| compound | symmetry | theory | magnetic anisotropy energy density [MJ/m³] | E_MCA [meV per magnetic atom] |
|---|---|---|---|---|
| tetragonal YV2Ir2 | I4/mmm | r²SCAN+SOC | -1.71 | -0.48 |